| Formula | Symmetry | Case | Method | Remark | Result | experimental value |
|---|---|---|---|---|---|---|
| trigonal C3Cr2Nb2Si | P3m1, #156 | +1% equibiaxial strain in (0001), other strain components zero | PET-OMat-S (machine-learned potential) | - | energy difference ΔE with respect to the unstrained lattice 3.187 meV per atom; direction-averaged in-plane stress σ_ip (positive for tension) 4.427 GPa | - |
| monoclinic As4KRbRe4 | C2/m, #12 | +1% (010) biaxial strain | DFT-LDA | - | mean density of states in a window of roughly ±0.2 eV centred on E_F 0.522 states/eV per atom | - |
| monoclinic ordered Hf0.25Zr0.75N | C2/m, #12 | +1.6% strain applied along the [010] axis | r2SCAN meta-GGA | - | largest Zr–ligand distance in the first coordination shell 2.332 angstrom; mean ε_trans -0.432 % | - |
| CsCl-type CsBr | Pm-3m | at 3 GPa | DFT-LDA | - | calculated lowest direct band-gap energy E_dir 4.518 eV | CsBr (Pm-3m) at ambient pressure: band gap 7.5 eV (mean value) |
| orthorhombic CNb2Si | Pmmn, #59 | pressure: 16 GPa | r2SCAN meta-GGA | - | unit-cell edge length a 3.055 angstrom; lattice constant b 4.683 angstrom; unit-cell parameter c 7.401 angstrom; crystal density 7.085 g/cc; mean nearest-neighbour (NN) spacing 2.208 angstrom; d_min(C–first shell) 2.091 angstrom | - |
| defect chalcopyrite cadmium thiogallate | - | - | r2SCAN meta-GGA | - | formation energy -0.87 eV/atom | - |
| Cs3GdCl6 | Fm-3m | - | PBE+U | - | maximum local spin moment 6.850 Bohr magnetons | - |
| tetragonal thallium gallium diselenide (TlGaSe2) | I4/mcm, #140 | - | HSE06 hybrid DFT | - | calculated lowest direct band-gap energy E_dir 0.696 eV | - |
| orthorhombic Ca2S4Sn | Ama2, #40 | - | DFT (PBE) | - | volume 25.0 Å³ per atom | - |
| trigonal Al6AsN5 | P3m1, #156 | - | SevenNet-0 (machine-learned potential) | doubtful: it relaxed to a cell whose proportions differ from the given one's by over 8% | elastic stiffness constant C44 48.91 GPa | - |
| Mg6SSe5 | P3m1 | - | DFT (PBEsol) | - | calculated band gap 2.61 eV | - |
| tetragonal ordered Si0.5Ge2.5N4 | I-4, #82 | -2% (001) biaxial strain | DFT (PBE) | - | m_e* 0.25 m0 | - |
| hexagonal InO4RbSi | P63, #173 | - | MACE-MPA-0 (machine-learned potential) | without LO-TO splitting | highest optical phonon frequency at Γ 1016 cm^-1 | - |
| InAl2AsP2 | Cm | - | DFT (PBE) | doubtful | m_e* 0.12 m0 | - |
| monoclinic AsCaO6V | Cm, #8 | +1% (001) biaxial strain | r2SCAN meta-GGA | - | volume 14.5 Å³ per atom | - |
| orthorhombic AsGa3NP | Imm2, #44 | - | PET-MAD-S 1.6 (machine-learned potential) | - | volume 17.7 Å³ per atom | - |
| tetragonal Al2CoPt | P4/mmm, #123 | - | optB86b-vdW | - | mean density of states in a window of roughly ±0.2 eV centred on E_F 0.362 states/eV per atom; Fermi velocity averaged over the Fermi surface 6.179 10⁵ m/s; spin polarization ratio near the Fermi energy 15.64 %; maximum local spin moment 0.758 Bohr magnetons | - |
| tetragonal Ba2FeHgS4 | P4/mmm, #123 | - | SevenNet-l3i5 (machine-learned potential) | - | lowest zone-center optical phonon frequency (negative if imaginary) -43.42 cm^-1 | - |
| monoclinic Cr2O5Sr | C2/m, #12 | - | r2SCAN meta-GGA | - | maximum local spin moment 2.750 Bohr magnetons | - |
| niobium diselenide (NbSe2) | - | two-dimensional crystal, uniaxial ΔL/L_0 = +1% along the in-plane direction orthogonal to a shortest lattice vector | GFN1-xTB (tight binding) | without LO-TO splitting | highest optical phonon frequency at Γ 266 cm^-1 | - |
| SnSiSe2F2 | Pmn21 | - | HSE06@PBE | - | calculated band gap 1.79 eV | - |
| monoclinic ordered Sn0.75Ge0.25O2 | P2, #3 | +1% strain applied along the [010] axis | DFT (PBE) | - | energy difference ΔE with respect to the unstrained lattice 0.600 meV per atom; uniaxial tensile stress (negative in compression) 1.565 GPa | - |
| cubic MnNi6Pt | Fm-3m, #225 | - | PET-OMat-S (machine-learned potential) | - | longitudinal acoustic velocity (polycrystalline average) 5.480 km/s; aggregate shear-wave velocity V_S 2.920 km/s; θ_D from the mean sound velocity 427.4 K | - |
| zinc-blende cadmium telluride | - | +1.6% strain applied along the [001] axis | PW91 | - | calculated band gap 0.54 eV | unstrained CdTe (F-43m): band gap 1.5 eV (bulk) |
| CoAg | P-6m2 | - | MACE-MPA-0 (machine-learned potential) | - | elastic stiffness constant C44 34.64 GPa | - |
| cubic rubidium auride (RbAu) | Pm-3m, #221 | - | WC | doubtful: so small a gap may close between the k-points | calculated band gap 0.03 eV | - |
| tetragonal CoFe6Ni | P4/mmm, #123 | - | DFT (PBEsol) | - | spin polarization ratio near the Fermi energy -38.59 %; maximum local spin moment 2.555 Bohr magnetons | - |
| monoclinic Ni3PtSi4 | Pm, #6 | +1.5% (001) biaxial strain | revTPSS | - | calculated band gap 0.00 eV | - |
| rhombohedral Al2LaO6Sc | R32, #155 | - | HSE06 hybrid DFT | - | calculated band gap 5.47 eV | - |
| stishovite (silica) | P42/mnm, #136 | - | DFT (PBE) | - | ΔE relative to Ima2 193.3 meV per atom | - |
| ilmenite-type zinc metagermanate | - | pressure: 4.5 GPa | HSE06 hybrid DFT | - | calculated lowest direct band-gap energy E_dir 4.658 eV | - |
| orthorhombic MgO7Zn6 | Imm2, #44 | - | PBE+D3(BJ) | - | hole effective mass m_h* harmonically averaged over directions 0.530 m0; polycrystalline shear modulus in the Voigt-Reuss-Hill approximation 37.85 GPa; Young's modulus (Voigt–Reuss–Hill average) 104.5 GPa; polycrystalline Poisson's ratio ν (Hill average) 0.381; longitudinal acoustic velocity (polycrystalline average) 6.171 km/s | - |